## MgPd₄Pt₄ in #139, cell parameters taken from MgPd₄Au₄
PBEsol results
density of states within about 0.2 eV of the Fermi level: 1.308 states/eV per atom

## PdSn in Pnma, +1.6% uniaxial strain along [010]
SOGGA results
density of states within about 0.2 eV of the Fermi level: 0.253 states/eV per atom

## Nb₆MnMg in #200
LDA results
remark: doubtful
density of states within about 0.2 eV of the Fermi level: 0.682 states/eV per atom

## Mo₅Ru₃Ni₂ in #8
BEEF-vdW results
density of states within about 0.2 eV of the Fermi level: 0.965 states/eV per atom